| Compound | Space group | System | Method | Remark | Density of electronic states g(E) within roughly 0.4 eV on either side of the Fermi level [states/eV per atom] |
|---|---|---|---|---|---|
| Pt$_{8}$YLa$_{3}$ | Cm | Ca$_{\mathrm{La}}$ defect (next to 4 La and 12 Pt), 1 of 9 replaced | hybrid DFT (HSE06) | doubtful: the average over energy may be far from the value at the Fermi level itself, and can even change the other way | 0.380 |